Simulation summary

When a manganese–indium defect pair (Mn_Ga–In_Ga) in gallium(III) nitride (charge -1, spin 5/2, about Cs symmetry, nucleus: Mn with 4 N at 2.06 to 2.07 Å, part of the defect and with the most spin) is calculated with HSE06 hybrid DFT (remark: transition-metal guests' couplings missed their lab check; the orbital term is left out, and may be large), the principal ⁵⁵Mn hyperfine value (smallest in size) is -107 MHz, the principal ⁵⁵Mn hyperfine value (middle in size) is -107 MHz, the principal ⁵⁵Mn hyperfine value (largest in size) is -108 MHz and the core-polarization part of the isotropic ⁵⁵Mn hyperfine coupling is -224 MHz. We ran HSE06 hybrid DFT on Mn on Al's site in wurtzite AlN (space group P63mc) (charge 0, spin 2, about C3v symmetry, nucleus: Mn with 4 N at 1.91 to 1.99 Å, part of the defect and with the most spin) (remark: transition-metal guests' couplings missed their lab check; the orbital term is left out, and may be large) and found that its principal ⁵⁵Mn hyperfine value (smallest in size) is -69.1 MHz, its principal ⁵⁵Mn hyperfine value (middle in size) is -69.1 MHz, its principal ⁵⁵Mn hyperfine value (largest in size) is -165 MHz and its core-polarization part of the isotropic ⁵⁵Mn hyperfine coupling is -233 MHz.